{"formula": "Zr2OsCu", "sg": "P4/mmm", "case": "(110) surface, 4.6 Å film", "xc": "PBE", "calculated energy gap [eV]": 0.00}
{"formula": "ordered PbS0.8Se0.2(11-20) surface", "sg": "R-3m", "case": "8.4 Å film", "xc": "PBEsol", "calculated energy gap [eV]": 1.19}